With r²SCAN, we obtain for Al4AsSb3 (space group P3m1) (under uniaxial strain of -1.5% in the [0001] direction) an E_strain of 2.342 meV per atom and a σ_uniaxial (tensile > 0) of -1.793 GPa.
With LDA, we obtain for GaAl3N3P (space group Cm) (under biaxial strain of -3% in the (010) plane) an E_strain of 19.96 meV per atom and a mean in-plane stress σ∥ (positive = tensile) of -8.729 GPa.